Within vdW-DF2, Sr2PtP [Amm2] is found to have a formation energy from the elements of -1.1 eV/atom.